Calculations on the (010) surface of MgCdZnTe3 (Imm2) (8.9 Å film) with LDA yield an ionisation energy of 5.6 eV.
With LDA, we obtain for the (010) surface of Cs2AgVS4 (Fddd) (17.4 Å film) an ionisation energy of 4.5 eV.
Calculations on a (100) slab of orthorhombic ScAgSe2 (scandium silver selenide) (P212121) (7.9 Å slab) with HISS+SOC yield an ionisation energy of 6.4 eV.
With PBEsol, we obtain for a (110) film of K2NiO2 (about 11 Å thick, with Co for the outermost Ni) an ionisation energy of 3.8 eV.
Calculations on monoclinic RbGeF2Cl(010) (P21/m) (9.0 Å slab) with HSE06 yield an ionisation energy of 6.5 eV.
With HSEsol, we obtain for the (10-10) surface of CaAgBi (P63mc) (8.3 Å film) an ionisation energy of 4.4 eV.
With r2SCAN+rVV10, we obtain for a sheet of B2NAs (C2) (1 layer) an ionisation energy of 5.4 eV.
Calculations on a (0001) film of AcAt3 (about 12 Å thick, with I for the outermost At) with r2SCAN yield an ionisation energy of 5.9 eV.
Calculations on a (110) slab of orthorhombic Fr2Pd3Te4 (francium palladium telluride) (Fmmm) (11.9 Å slab) with HSE06 yield an ionisation energy of 3.5 eV.
With rVV10, we obtain for a 2D sheet of monoclinic RhGaSe3 (rhodium gallium selenide) (P21/m) (thickness of 2 layers) an ionisation energy of 5.5 eV.
With r2SCAN, we obtain for a sheet of Hf3S2SeTe3 (R3) (2 layers) an ionisation energy of 4.9 eV.
With PBEsol, we obtain for a (11-20) slab of trigonal MgSnCoF6 (magnesium tin cobalt fluoride) (P312) (5.3 Å slab) an ionisation energy of 5.3 eV.
With optPBE-vdW, we obtain for a (010) film of MgCdZn3Te5 (about 9 Å thick (on the ordered crystal's own axes)) an ionisation energy of 5.5 eV.
Calculations on rhombohedral LaZnPS(11-20) (R-3m) (8.6 Å slab) with r2SCAN yield an ionisation energy of 4.4 eV.
With HSE06, we obtain for a (100) slab of orthorhombic SrO3 (strontium oxide) (Aea2) (14.7 Å slab) an ionisation energy of 5.2 eV.
With LDA, we obtain for a (010) slab of orthorhombic Sr3As2 (strontium arsenide) (Immm) (11.9 Å slab) an ionisation energy of 2.6 eV.
Calculations on a (001) slab of orthorhombic InCdBr3 (indium cadmium bromide) (Pnma) (15.1 Å slab) with r2SCAN yield an ionisation energy of 5.9 eV.
With PBEsol, we obtain for a film with its surfaces parallel to the (010) planes of ordered Hg0.75Zn0.25S (thickness t ≈ 8 Å (ordered-cell indices), Se substitution at the outermost S sites) an ionisation energy of 5.4 eV.
With r2SCAN, we obtain for the (001) surface of LaTaO4 (I41/a) (11.5 Å film) an ionisation energy of 7.1 eV.
Calculations on a (110) slab of orthorhombic In2AlAs3 (indium aluminum arsenide) (C2221) (11.3 Å slab) with HSE06 yield an ionisation energy of 4.9 eV.
With PBEsol, we obtain for orthorhombic NaHF2(001) (Pnnm) (10.3 Å slab) an ionisation energy of 8.2 eV.
With r2SCAN, we obtain for tetragonal Li2AgAsS4(100) (I-42m) (8.3 Å slab) an ionisation energy of 5.9 eV.
With HSE06, we obtain for a (110) film of TiRhAs (about 8 Å thick (on the ordered crystal's own axes)) an ionisation energy of 4.4 eV.
Calculations on monoclinic ordered Ga0.5Al0.5Cl2(001) (P21/c) (9.4 Å slab) with HSE12 yield an ionisation energy of 7.8 eV.
Calculations on a 2D sheet of monoclinic SnTeS4 (C2/m) (layer number N = 1) with SG4 yield an ionisation energy of 5.8 eV.
With HISS, we obtain for a 2D sheet of ordered In0.25Ga0.75Se0.75S0.25 (remark: doubtful) an ionisation energy of 6.7 eV.
With HSE06, we obtain for a (11-20) slab of hexagonal CaCuSb (calcium copper antimonide) (P63/mmc) (4.4 Å slab) (remark: doubtful: this k-mesh is coarse for a metal) an ionisation energy of 4.4 eV.
Calculations on a (0001) film of YbAl2Ge2 (about 14 Å thick, with Ga for the outermost Al) with r2SCAN (remark: 4f levels left out) yield an ionisation energy of 4.5 eV.
With mBEEF, we obtain for a (110) slab of cubic BaMgGe (barium magnesium germanide) (P213) (15.3 Å slab) an ionisation energy of 2.6 eV.
Calculations on a (010) film of AcLaS4 (about 8 Å thick (on the ordered crystal's own axes), with Lu for the outermost Ac) with r2SCAN yield an ionisation energy of 4.8 eV.
With HISS+SOC, we obtain for a 2D sheet of SnPtS2Se2 (remark: doubtful) an ionisation energy of 6.3 eV.
Calculations on a (11-20) slab of trigonal CsPbTlBr6 (cesium lead thallium bromide) (P312) (7.5 Å slab) with r2SCAN yield an ionisation energy of 7.0 eV.